First-principles data

single aluminum atom substituted into the copper lattice 2.5 Å beneath the (110) face by RPBE on rescaled rev-vdW-DF2 geometries (remark: the same calculation in rev-vdW-DF2 missed its lab check on pure metals) => substitution energy (Al taken from solid Al, Cu returned to solid Cu) -0.70 eV, segregation energy (from the like site 3.7 Å deep, negative if this site is favored) -0.04 eV